Calculations on the reaction SiCl2(g) + Cl* → SiCl3* (insertion in a surface bond) at a surface Si atom on Cl-terminated Si(001)-(2×1) under +3.0% in-plane strain (surface supercell of 2.51 nm²) with ωB97M-V//r2SCAN+rVV10 (remark: not checked against measurements) yield an adsorption energy before reaction (negative if bound) of -0.30 eV and a reaction energy (from the separated reactants to the product) of -1.67 eV.
Calculations on a zero-bias junction of w-AlN(0001) with O-terminated IrO2(101) on both sides (8 cation planes thick, rutile IrO2 strained to fit the film, single domain, polarized from bottom to top, with one N moved from the film's outermost layer into the electrode at the top interface, one per 50 Å², neutral cell, planes counted from the interface that the polarization points away from) with r2SCAN+rVV10 (remark: not checked against measurements; an electrode reconstructed; the vacancy moved or changed its form; the defect is spread over several sites) yield a density of states at the Fermi level in cation plane 1 of 0.0078 per eV per cation, a density of states at the Fermi level in cation plane 2 of 0.00048 per eV per cation, a density of states at the Fermi level in cation plane 3 of 5.7e-05 per eV per cation, a density of states at the Fermi level in cation plane 4 of 1e-05 per eV per cation, a density of states at the Fermi level in cation plane 5 of 2.7e-05 per eV per cation and a density of states at the Fermi level in cation plane 6 of 0.00024 per eV per cation.
With a mean-field microkinetic model on optB88-vdW//rev-vdW-DF2 (worse than guessing on published processes), we obtain for rhodium deposition on Rh(111) by thermal ALD cycles of an (EtCp)Rh(chd) dose, exposure to HI and a final H2 step (doses: 10 Pa for 2 s then 100 Pa for 10 s then 100 Pa for 10 s, with 5 s purges, chd: 1,3-cyclohexadiene) (remark: this model missed its lab check; the model has no sink for the precursor's carbon, so any that stays limits growth) a lowest temperature of the ALD window (scanned from 50 to 400 °C) of 300 °C.
Calculations on an O atom (neighbours Ga at 1.86 Å (which has 4 O), Ga at 1.92 Å (4 O), Ga at 1.99 Å (5 O); 2.9 Å from the defect) at an O vacancy (charge +1; the missing O was bonded to 3 Ga; nearest metals Ga at 1.7 Å, Ga at 2.0 Å, Ga at 2.3 Å, Ga at 3.3 Å and Ga at 3.3 Å) in Ga2O3 in the amorphous state with HSE06 on r2SCAN geometries (remark: not checked against measurements; a learned potential made the glass; this form is never the stable one in HSE06) yield an isotropic ¹⁷O hyperfine coupling of -64.7 MHz, a principal ¹⁷O hyperfine value (smallest in size) of -55.1 MHz, a principal ¹⁷O hyperfine value (middle in size) of -55.5 MHz and a principal ¹⁷O hyperfine value (largest in size) of -83.6 MHz.
With PBE0-D3(BJ)//ωB97X-D3(BJ), we obtain for the gas-phase dissociative ionization e⁻ + MoCp(allyl)(CO)2 → MoCp(allyl)(CO) + CO⁺ + 2 e⁻ (remark: not checked against measurements; a ground state's spin is unsure) a thermochemical threshold energy at 0 K of 16.23 eV.
Calculations on an N DB with two Si back bonds near the Si3N4/(001) Si interface (1.6 Å into the amorphous Si3N4 from interface 1, total charge 0, reaction: N-H + H′2 → N-H′ + HH′) with RPBE (remark: one path at one site in one model; not checked against measurements) yield an energy of the initial state relative to the neutral passivated site alone and H2 in the gas of 0.98 eV and an energy of the final state relative to the neutral passivated site alone and H2 in the gas of 0.98 eV.
With ωB97M-V//PBE0-D3(BJ), we obtain for the gas-phase reaction Ru(EtCp)Me(CO)2 + H2 → RuHMe(CO)2 + EtCpH (remark: not checked against measurements; oxidative addition wasn't searched) an activation enthalpy at 298 K (one step, from separated reactants) of 239.5 kJ/mol, a Gibbs energy of activation at 298 K and 1 bar (one step, from separated reactants) of 271 kJ/mol, a Gibbs energy of activation at 500 K and 1 bar (one step, from separated reactants) of 295 kJ/mol and a Gibbs energy of activation at 700 K and 1 bar (one step, from separated reactants) of 319 kJ/mol.
With RPBE//rev-vdW-DF2, we obtain for HI(ads) on O-precovered Ru(0001) with an O areal density of 11.8 × 10^14 cm⁻² (A = 1.02 nm²) (remark: the same calculation in rev-vdW-DF2 missed its lab check on clean surfaces; an adsorbed state may be short-lived) a change in adsorption energy from the clean surface (positive if weaker) of 0.38 eV.
Calculations on the reaction Ir(cyclo[CH2CHCHCHCHCH])(MeCp)* → Ir(MeCp)* + cyclo[CH2CHCHCHCHCH]* on Ir(211) with r2SCAN+rVV10//rev-vdW-DF2 (remark: this method puts whole depositions too far uphill; a pose with a barely broken bond is lower) yield a reaction energy (each species adsorbed separately) of -0.79 eV.
With HSE06 on r2SCAN+rVV10 geometries, we obtain for Mg-substituted m-phase ZrO2 (P21/c) with a Mg cation fraction of 3.12% and a compensating O-vacancy fraction of 1.56% (εxx = εyy = +1% referred to the polar phase's (111) plane, this phase's own lowest-energy orientation, one SQS realization, Zr31MgO63) (remark: not checked against measurements; the monoclinic phase is strongly distorted) a highest filled level relative to the polar Pca21 film's (aligned at the anions) of -0.15 eV and a lowest empty level relative to the polar Pca21 film's (aligned at the anions) of -0.29 eV.
Calculations on PH3 on amorphous SiO2 (4.1 F per nm²) (molecularly adsorbed at 0.69 per nm²) with r2SCAN+rVV10 (remark: not checked against measurements; one small patch, and a learned potential made the glass; the surface is metastable, as it has a lower form) yield an adsorption energy (negative if bound) of -0.28 eV.
With scalar-relativistic Hartree-Fock, we obtain for an isolated neutral Se–Sb atom pair (lowest state identified, atoms colliding head-on, vs. initial relative kinetic energy) (remark: not checked against measurements) a distance of closest approach (at 1 eV) of 2.012 Å, a distance of closest approach (at 3 eV) of 1.898 Å, a distance of closest approach (at 10 eV) of 1.703 Å, a distance of closest approach (at 30 eV) of 1.466 Å, a distance of closest approach (at 100 eV) of 1.168 Å and a distance of closest approach (at 300 eV) of 0.917 Å.